Computed values

Crystal  Symmetry  System  Theory  Remark  Result
a free-standing (001) film of 6 cation layers cut from monoclinic (P21/c) ZrO2  -  with 1 × (O replaced by 2 F) on each face per 27 Å² cell  HSE06 on r2SCAN+rVV10 geometries  not checked against measurements  γ_surf (mean of both faces, relative to the crystal and free HF and H2O at 0 K) -0.1 J m⁻²; total energy referenced to the monoclinic (P21/c) bulk crystal and isolated HF and H2O at T = 0 K -27.6 meV per cation; reaction energy relative to the bare film per O replaced by 2 F, consuming HF and releasing H2O (negative if favorable) -2.639 eV; vacuum-level difference ΔE_vac between the two sides (absolute value) 0.00 eV; ΔIP vs. bare film (bulk VBM reference, mean of both surfaces) 0.12 eV
a-MoO3 surface (4.1 OH nm⁻²) representing the native oxide of molybdenum  -  reaction Mo(NMe2)4 → Mo(NMe2)3* + NMe2* (with one of the surface's O pulled off it and onto the Mo; Mo(NMe2)4 = tetrakis(dimethylamido)molybdenum), 1.46 nm² cell  r2SCAN+rVV10  this method missed its lab check on barriers; from a constrained structure, not a true saddle; its electronic state is in doubt; one patch of a glass that a learned potential made  Ea from the adsorbed state 2.03 eV; ETS − E(separated reactants) -1.53 eV
OH-terminated m-HfO2(-111) (terminal OH: 2.3 nm⁻², bridging OH: 2.3 nm⁻²)  -  O atom (in C9H21O3Ti; bonded to C and Ti, and to Hf of the surface; one of 2 alike) of the adsorbed product of the step O-H* + Ti(OiPr)4 → O-Ti(OiPr)3* + iPrOH, coverage 0.76 per nm²  r2SCAN+rVV10  the product may have lower forms  O-C bond distance 1.45 angstrom; O-Ti bond distance 1.94 angstrom; length of the O-Hf bond to the substrate 2.23 angstrom; z coordinate relative to the highest non-hydrogen atom of the slab without adsorbate 0.4 angstrom
amorphous In-Zn oxide (In:Zn = 1:3)  -  O atom (bonded to 1 In and 3 Zn; 3.51 Å from the defect) at interstitial H (charge -1; as H on metal; nearest metals Zn at 1.7 Å, Zn at 1.7 Å, Zn at 2.9 Å, In at 2.9 Å and Zn at 3.1 Å)  HSE06 on r2SCAN geometries  such values missed their lab check; a learned potential made the glass; usually not the lowest form at this charge  ¹⁷O quadrupolar coupling constant C_Q 3.58 MHz
ZnO  -  Ca_Zn  HSE06  -  only stable charge state 0.00 e
methylated silica glass (SiCOH) with three Si atoms per methyl group (simulation cell Si30C10O55H30)  -  reaction Si-O + HF → Si-F + H-O of one molecule with one Si-O bond, at one 1.62 Å bond picked as typical, with the attacked Si bonded to 4 O, and the leaving O to 2 Si at an angle of 132° to the bond, at the transition state  r2SCAN+rVV10  the glass is a bond-switching model; the highest of 2 saddles  atoms-in-molecules (AIM) charge on the Si undergoing attack 3.28 e; partial charge (Bader) on the leaving O -1.55 e; Bader effective charge of the F atom originating from the molecule -0.81 e; net atomic charge of the transferred H from Bader analysis 0.69 e
aqueous cleavage of the Si-O bond of Si(OPO(OH)2)(OSiH3)2-OSiH3 (a cluster model of SiO2) by acid hydrolysis with H3O⁺  -  3 further explicit waters, etchant at 1 mol/L, associative path  PBE0-D3(BJ)/SMD//B3LYP-D4  this method missed its lab check; probably too high, as the hydronium must stay beside the bond  Gibbs free energy of activation ΔG‡ at 25 °C for the greatest climb from the reactants or any previously reached minimum 68.1 kJ mol⁻¹; log₁₀(k_TST/s⁻¹) per bond (25 °C, [etchant] = 1 M) 0.9
amorphous InGaZnO4 of low density (5.53 g/cm³)  -  O atom (bonded to 3 In and 1 Zn; 3.14 Å from the defect) at interstitial H (charge -1; as a hydroxyl; nearest metals Zn at 2.4 Å, Zn at 2.5 Å, Zn at 2.7 Å, In at 3.2 Å and Ga at 3.3 Å)  r2SCAN  such values missed their lab check; a learned potential made the glass; it may ionize in a larger cell; metals trap two of the electrons, and in HSE06 such forms are almost never as stable as charge +1; includes a lasting rearrangement of the glass  ¹⁷O quadrupolar coupling constant C_Q -2.95 MHz; quadrupolar asymmetry parameter ηQ 0.63
unimolecular decomposition of TaOI(g) to TaO(g) and I(g)  -  -  CCSD(T)//ωB97X-D3(BJ)  not checked against measurements; includes a large, rough spin-orbit shift; a ground state's spin is unsure  BDE(0 K) 2.72 eV
one Cl2 molecule on free-standing monolayer h-BN with a ten-atom hole (two fused rings) whose 8 rim atoms each carry one H  -  the relaxed defect's two sides differ, and one is called the upper  HSE06-D3(BJ) on r2SCAN+rVV10 geometries  r2SCAN+rVV10 missed its lab check on the few such cases measured; the molecule can also react with the sheet  adsorption energy (in its physisorption well on the upper side, negative if bound) -0.207 eV; adsorption energy in the well inside the pore (vs. free gas, negative if bound) 0.12 eV
Sn at the (10-11)[1-210] symmetric tilt grain boundary in hcp Ru  -  substituting for Ru, 7.6 solute atoms per nm²  LAK + Landauer transport  the same calculation in r2SCAN missed its lab check on pure metals' clean boundaries; may not be converged  impurity-induced excess boundary resistance (resistance × area) 0.994 fΩ m²; Sharvin-corrected specific resistance 1.28 fΩ m²; R̄ 67.6 %; ballistic Landauer conductance per unit area 0.5273 ×10¹⁵ S/m²
c-In2O3  -  Cu_In, on the In site with 6 O neighbours at a mean 2.18 Å, net spin 3 μB at charge +1 and 2 μB at charge 0  HISS  the spin is unsure; the host also self-traps holes; such values missed their lab check  vertical optical ionization energy, hole to the valence band, initial charge state +1 2.03 eV
decomposition of adsorbed Mo(CH3)I3 to adsorbed MoI3 and adsorbed CH3 on the Mo(110) surface  -  -  harmonic transition-state theory on RPBE//rev-vdW-DF2  DFT didn't follow the whole path; the saddle is mainly another motion than the bond's breaking; further bonds break past the saddle  base-10 logarithm of the forward reaction rate constant in s⁻¹ at 200 °C 6.9; base-10 logarithm of the forward reaction rate constant in s⁻¹ at 300 °C 7.8; base-10 logarithm of the forward reaction rate constant in s⁻¹ at 400 °C 8.5
amorphous indium gallium zinc oxide with an atomic ratio of In:Ga:Zn = 2:2:1  -  O atom (bonded to 2 In and 1 Zn at 1.89 to 2.17 Å), defect-free, quenched sample 6  r2SCAN  such values missed their lab check; a learned potential made the glass  ¹⁷O quadrupolar coupling constant C_Q 3.51 MHz; quadrupolar asymmetry parameter ηQ 0.37
Ge  -  Cr_Ge, net spin 2 μB at charge 0 and 3 μB at charge -1  HSE06  may be a broken-symmetry spin state; the carrier changes its orbital on the way; from an extrapolated curve; such barriers missed their lab check, and real ones can be far lower  classical e⁻ capture barrier (CCD curve crossing, q_initial = 0) 0.22 eV; hole capture barrier Eb (classical, CCD, initial charge state q = -1) 0.09 eV
gaseous nOctSH⁺  -  doublet, cation of: 1-octanethiol  ωB97X-D3(BJ)  -  highest Hirshfeld spin population on one CH2 group 0.28; Hirshfeld spin population on the SH group 0.55
GaN  -  Ni_Ga, charge -1, spin 1, about C1 symmetry, nucleus: Ga with 4 N at 1.90 to 1.96 Å, 3.17 Å from the atom with the most spin  r2SCAN on HSE06 geometries  the isotropic part lacks core polarization; in a test radical the isotropic part was over 25% off the all-electron value  ⁶⁹Ga isotropic hyperfine coupling 15.0 MHz; anisotropic part (A∥ − a_iso)/2 of the ⁶⁹Ga hyperfine interaction 1.11 MHz
a-SiO_x with x = 1.75 (simulation cell: Si40O70)  -  reaction Si-O + H2O → Si-OH + H-O of one molecule with one Si-O bond, at one 1.64 Å bond picked for a low transition state and for a low product, with the attacked Si bonded to 3 O and 1 Si, and the leaving O to 2 Si at an angle of 139° to the bond  PBE0-D3(BJ) on r2SCAN+rVV10 geometries  barely checked against measurements; the glass is a bond-switching model; probably about 0.2 eV too low, to judge by coupled cluster on molecules  E(TS) − E(free molecule) − E(empty glass) 0.50 eV; activation energy Ea from the lowest-energy pre-reaction state at the bond 0.86 eV
an O vacancy holding one H in amorphous In-Ga oxide (In:Ga = 1:2)  -  charge -1, with H bonded to Ga at 1.54 Å, and 2.34 Å from the nearest O  r2SCAN  a learned potential made the glass; this method's wavenumbers just missed their lab check  largest harmonic wavenumber of the hydrogen vibrations 2018 cm⁻¹; Bader charge of the hydrogen atom -0.42 e
CHCHCC on the Co/Si-terminated (110) surface of CoSi2  -  -  rev-vdW-DF2  -  shortest C-Si distance (adsorbate C, surface Si) 1.87 angstrom; shortest C-Co distance (adsorbate C, surface Co) 1.91 angstrom; longest C-C bond length in the adsorbate 1.47 angstrom; max. C-H bond length (adsorbate) 1.10 angstrom
Al3Sc  Pm-3m, #221  hydrogen trapped by the scandium vacancy, H next to 4 Al and 1 Sc  RPBE on rescaled r2SCAN geometries  not checked against measurements  binding energy Eb between the vacancy and the H interstitial (zero-point vibrations omitted, positive if binding is favourable) 0.14 eV; zero-point-corrected vacancy binding energy E_bind of interstitial H (ZPE from r2SCAN, positive when binding is favorable) 0.19 eV
Si(100)-2×1:Cl, with a single Cl on every dimer atom  -  SiH4 adsorbed, 1.18 nm² cell  transition-state theory on r2SCAN+rVV10  not checked against measurements  Arrhenius desorption activation energy of the intact molecule at 250 °C 0.02 eV; log10 of the frequency factor for molecular desorption in s⁻¹ at 250 °C 13.0; lg(k_des/s⁻¹), molecular desorption, T = 150 °C 12.8; lg(k_des/s⁻¹), molecular desorption, T = 250 °C 12.8; lg(k_des/s⁻¹), molecular desorption, T = 350 °C 12.9; lg(k_des/s⁻¹), molecular desorption, T = 450 °C 12.8
calcium–barium neutral-atom pair in isolation  -  lowest electronic state found, head-on collision, by centre-of-mass energy  scalar-relativistic CCSD(T)  not checked against measurements; the basis may hold a barely bound electron too tightly  r_min at 1000 eV 0.611 angstrom
clean TiN(100)  -  reaction MoCp2H2 → MoH2(C5H5)* + C5H5* (MoCp2H2 = bis(cyclopentadienyl)dihydridomolybdenum) at a full inhibitor layer of butanethiol (bound by BuSH → C4H9S* + ½ H2; 5.6 per nm²), less one molecule per cell,, 1.78 nm² cell, gas at 10 Pa  transition-state theory on rev-vdW-DF2//r2SCAN+rVV10  not checked against measurements; from a constrained structure, not a true saddle; the inhibitors move aside, over an unknown barrier; the reference layer relaxed to a lower form; with estimated vibrations  log10 of the rate constant from the adsorbed state in s⁻¹ at 250 °C -22.8